Calculated properties

compound & symmetry & system & theory & remark & result \\
\hline
theta-alumina & C2/m & vacancy-gallium pair ($\mathrm{v_{O}}$–$\mathrm{Ga_{Al}}$), charge +1, spin 1/2, on the Al site with 4 O at a mean 1.77 Å and the O site with 3 Al at a mean 1.83 Å, about Cs symmetry, nucleus: O with 2 Al at 1.75 to 1.87 Å and 1 Ga at 1.83 Å, 1.83 Å from the atom with the most spin, mean of 2 alike & HSE06 & this charge is never the stable one & local p-channel spin population (PAW-sphere projection) 0.052 electrons \\
gallium nitride & - & phosphorus-beryllium pair ($\mathrm{P_{N}}$–$\mathrm{Be_{Ga}}$), charge +1, C1 symmetry, local vibrational mode: the 4th highest of 8, mostly of atoms other than the defect's Be, in a phonon gap & r2SCAN & its lab check passed, but had no case like this & harmonic vibrational frequency 477 cm^-1 \\
one adsorbed manganese atom at a step with a triangular microfacet (B type) on the (111) surface of aluminum & - & - & r2SCAN+rVV10 & this method missed its lab check on metal adatoms; the adatom is metastable, as it's lower once it enters or rearranges the surface & atomic adsorption energy at the ascending step edge, relative to the free atom (negative if bound) -2.978 eV \\
a-Ga-Zn-O (cation ratio Ga:Zn = 2:1) & - & O atom (bonded to 2 Ga and 1 Zn; 2.56 Å from the defect) at an O vacancy (charge +2; the missing O was bonded to 2 Ga and 1 Zn; nearest metals Zn at 1.7 Å, Ga at 2.2 Å, Ga at 2.6 Å, Ga at 3.1 Å and Zn at 3.1 Å) & r2SCAN & such values missed their lab check; a learned potential made the glass; includes a lasting rearrangement of the glass & ¹⁷O quadrupolar coupling constant C_Q 5.82 MHz; η (EFG) 0.55 \\
baddeleyite (zirconia) & - & titanium-carbon pair ($\mathrm{Ti_{Zr}}$–$\mathrm{C_{O}}$), charge -1, spin 1/2, on the O site with 4 Zr at a mean 2.21 Å, about C1 symmetry, nucleus: Zr with 6 O at 2.04 to 2.30 Å and 1 C at 2.35 Å, 2.35 Å from the atom with the most spin & PBEsol on HSE06 geometries & hardly checked against measurements for such a metal; this charge is never the stable one; the isotropic part lacks core polarization & b(⁹¹Zr) (axial hf coupling, A∥ = a + 2b) -14.4 MHz \\
CH$_3$CH$_2$OH adsorbate on Rh(111) precovered with ethylcyclopentadienyl at an areal density of 1.9 nm⁻² & - & periodic surface cell of 1.57 square nanometres & rev-vdW-DF2 & - & largest C-H bond length inside the adsorbate 1.11 Å; r(C–C) within the adsorbate 1.51 Å; carbon–oxygen bond length in the adsorbate 1.43 Å; oxygen–hydrogen bond length in the adsorbate 0.99 Å \\
monolayer WS$_2$ with an adsorbed W_6 cluster & - & putative global minimum, unreacted with the surface & r2SCAN+rVV10 & this method missed its lab check; the intact adatom is only metastable; rests on an intact structure that is metastable against reacting with the surface & energy required to detach a single atom from the cluster onto the bare surface as an isolated adatom 5.48 eV \\
threefold-coordinated Si atom bonded to two Si and one O, close to the HfO$_2$/Si(001) interface & - & 0.4 Å into the Si from interface 1, the upper (001) face of Si against HfO2, total charge 0, reaction: Si• + H2S → Si-SH + H & r2SCAN & one path at one site in one model; the bonds that change differ from those named; the released atom ends up bonded, not free; only H's modes are counted; not checked against measurements & ΔE$_{ZPE}$‡ (forward, H) -0.158 eV; ZPE correction to the forward barrier (D) -0.111 eV; ΔZPE of the reverse barrier with hydrogen -0.034 eV; ΔZPE of the reverse barrier with deuterium -0.024 eV; ZPE correction to ΔE$_{rxn}$ with ordinary hydrogen (protium) -0.124 eV; zero-point energy correction to the reaction energy, with deuterium -0.088 eV \\
scandium trialuminide & Pm$\bar{3}$m & L12, [111] uniaxial compression, all other stresses zero & r2SCAN & - & Al–Al distance for the most elongated neighbor pair under 0% compressive strain 2.887 Å; Al–Al distance for the most elongated neighbor pair under 0.8% compressive strain 2.890 Å; Al–Al distance for the most elongated neighbor pair under 2% compressive strain 2.896 Å; Al–Al distance for the most elongated neighbor pair under 4% compressive strain 2.908 Å; Al–Al distance for the most elongated neighbor pair under 6% compressive strain 2.924 Å; Al–Al distance for the most elongated neighbor pair under 8% compressive strain 2.941 Å \\
monoclinic hafnium oxide & P2$_1$/c & fluorine-niobium pair ($\mathrm{F_{i}}$–$\mathrm{Nb_{Hf}}$), charge -2, spin 1, about C1 symmetry, nucleus: Hf with 7 O at 2.07 to 2.23 Å, 3.47 Å from the atom with the most spin & HSE06 & - & N↑ − N↓ in the atom's Voronoi cell 0.005 electrons; d contribution to the site's PAW-sphere spin magnetisation 0.005 electrons \\
AlN in the flat-layer P6_3/mmc-type hexagonal structure (planarity imposed), with Zn on 8.33% and Hf on 8.33% of cation sites & - & epitaxial constraint: wurtzite-phase (0001), biaxial strain 0%, single quasirandom configuration, Al$_{40}$Zn$_4$Hf$_4$N$_{48}$ & HSE06 on r2SCAN+rVV10 geometries & this method missed its lab check & computed band gap (counting any defect levels) 3.26 eV \\
rutile SnO2 & P42/mnm & F on O's site next to N on O's site, charge 0, C2v symmetry & r2SCAN & - & ⟨d(N–Sn)⟩ over 3 Sn neighbors of the defect N 2.006 Å; minimum F-Sn bond distance at the defect site 2.114 Å; net integrated spin magnetization 0 μ_B \\
gas-phase proton-transfer reaction Si(CH$_3$)$_4$ + PH$_3$ → CH$_3$Si(CH$_3$)$_2$PH$_2$ + CH$_4$ & - & - & ωB97M-V//ωB97X-D3(BJ) & - & transmission coefficient κ (Eckart tunneling, highest TS, 100 °C) 2.1; transmission coefficient κ (Eckart tunneling, highest TS, 200 °C) 1.5; transmission coefficient κ (Eckart tunneling, highest TS, 300 °C) 1.3; transmission coefficient κ (Eckart tunneling, highest TS, 400 °C) 1.2 \\
gallium phosphide & F$\bar{4}$3m & Zn_i at the P core of the Lomer edge dislocation, Burgers vector 1/2⟨110⟩, line along ⟨110⟩, glide plane (001), core structure: 5/7 ring, one defect per 15.4 Å of line & r2SCAN & not checked against measurements; the crystal between the cell's cores is strongly sheared & charge transition level ε(0/-2) at the dislocation core, relative to the bulk VBM 0.87 eV; charge transition level ε(+2/0) in the bulk, relative to the VBM 0.95 eV \\
V_Ga near the interface of SiO$_2$ with the (1$\bar{1}$00) face of GaN & - & 6.2 Å from interface 2 on the GaN side, site with 4 N neighbors & HISS & one site in one model; the same calculation in HSE06 missed its lab check & Fermi level position above the GaN VBM where the stable charge state changes between 0 and -1 1.66 eV; Fermi level position above the GaN VBM where the stable charge state changes between -1 and -2 2.43 eV; Fermi level position above the GaN VBM where the stable charge state changes between -2 and -3 2.90 eV \\
anatase TiO$_2$(001) surface hydroxylated with 4.7 singly coordinated (terminal) OH per nm² & - & reaction O-H* + ZrCl4 → O-ZrCl3* + HCl (first ligand exchange), 1.28 nm² simulation cell & r2SCAN+rVV10 & this method missed its lab check on barriers & activation energy from the adsorbed state 0.80 eV; transition-state energy relative to the separated reactants -0.64 eV; overall energy barrier including desorption (largest rise from any state to a later one) 1.22 eV \\
In-Ga-Zn oxide (amorphous, 1:2:1 metal atomic ratio) & - & O atom (bonded to 2 In, 1 Ga and 1 Zn; to 2 In and 2 Ga without the defect; 3.01 Å from the defect) at an O vacancy holding two H (charge +2; as one H on metal and a hydroxyl; the missing O was bonded to 1 In, 1 Ga and 1 Zn; nearest metals Zn at 1.9 Å, Ga at 2.1 Å, In at 2.9 Å, Ga at 3.3 Å and Ga at 3.3 Å) & r2SCAN & such values missed their lab check; a learned potential made the glass & ¹⁷O quadrupolar coupling constant C_Q 3.23 MHz; η (EFG) 0.68 \\
Si(100)-(2×1), with one OH and one H on each dimer, and every OH on the same side of the row & - & C atom (in a molecule with no bond to the surface; bonded to H, C and N; one of 2 alike) of intact adsorbed 1,3-dimethylimidazol-2-ylidene, coverage 0.85 per nm² & PBEsol ΔSCF on r2SCAN+rVV10 geometries & the surface is metastable, as it has a lower form; at best metastable, as a reacted form is lower & BE(C 1s) relative to E$_{vac}$ of the surface prior to adsorption (single-line experimental calibration) 291.27 eV \\
a-In-Ga-O (cation ratio In:Ga = 2:1) & - & In atom (bonded to 6 O at 2.11 to 2.52 Å), quenched structure 6, no defects & r2SCAN with semicore states & such values missed their lab check, which had only other elements; a learned potential made the glass & QCC C_Q for In-115 211 MHz \\
Ce:MgZnO$_2$ (Pmc2₁) at [Ce] = 6.6×10²⁰ cm⁻³, i.e. 3.12% of the Mg sites & - & atomically ordered alloy, neutral dopants on a regular lattice, r2SCAN cell of the dopant-free crystal & r2SCAN & not checked against measurements & mean normal strain (ε$_{xx}$ + ε$_{yy}$ + ε$_{zz}$)/3 on freeing the cell 0.407 %; free-cell lattice strain along a 0.564 %; relaxed-cell strain along b 0.345 %; lattice strain Δc/c₀ at zero stress 0.311 %; ratio of linear lattice strain to dopant concentration, ε/N 6.15 Å³; computed lattice-strain component of ΔE$_g$ upon doping -0.034 eV \\
net deposition reaction ScI$_3$ (g) + 5⁄2 SiH$_3$Cl (g) -> ScSi (s) + 3⁄2 SiI$_2$ (g) + 5⁄2 H$_2$ (g) + 5⁄2 HCl (g) & - & - & r2SCAN+rVV10//rev-vdW-DF2 & this method missed its lab check, putting depositions too far uphill & reaction energy from total electronic energies 4.59 eV; reaction free energy ΔG(T = 200 °C, p$_i$ = 1 bar for each gas) 2.81 eV; reaction free energy ΔG(T = 300 °C, p$_i$ = 1 bar for each gas) 2.47 eV; reaction free energy ΔG(T = 400 °C, p$_i$ = 1 bar for each gas) 2.13 eV \\
ordered Hf$_{0.5}$Zr$_{0.5}$O$_2$ & Pc & strontium-lanthanum pair ($\mathrm{Sr_{Hf}}$–$\mathrm{La_{Zr}}$), -1 charge state, polar o-phase, Hf and Zr ordered on alternate (001) planes & r2SCAN & - & ⟨q$_{Bader}$⟩ over 2 O atoms at 3.2 Å from the defect centre -1.35 e; Zr Bader charge (one atom, 3.4 Å from the defect center) 2.64 e; O Bader charge (one atom, 3.5 Å from the defect center) -1.31 e; O Bader charge (one atom, 3.6 Å from the defect center) -1.35 e; O Bader charge (one atom, 3.8 Å from the defect center) -1.33 e; O Bader charge (one atom, 3.9 Å from the defect center) -1.33 e \\
molybdenum & Im$\bar{3}$m & substitutional-interstitial Ru-N pair (Ru on the Mo site), supercell size: 108 sites & PBEsol on rescaled r2SCAN geometries & not checked against measurements; the interaction reaches far, so further shells and periodic images may matter & E$_{bind}$ for the most energetically favourable geometry found (positive if bound) 0.244 eV \\
4H-SiC & P63mc & Be on Si's site next to Ti on Si's site, 4H polytype, charge 0, spin 1, on the hexagonal site of Si and the quasi-cubic site of Si, about Cs symmetry & PBEsol on HSE06 geometries & - & combined contribution of all beryllium atoms to the net spin magnetisation 0.09 electrons; combined contribution of all carbon atoms to the net spin magnetisation 1.67 electrons; combined contribution of all silicon atoms to the net spin magnetisation 0.14 electrons; combined contribution of all titanium atoms to the net spin magnetisation 0.10 electrons \\